- Sr3AuIn3Ge2 in P31m, neutral indium antisite on the germanium site, 27-site supercell: DFT-HSE06 density of states within about 0.4 eV of the Fermi energy 0.249 states/eV per atom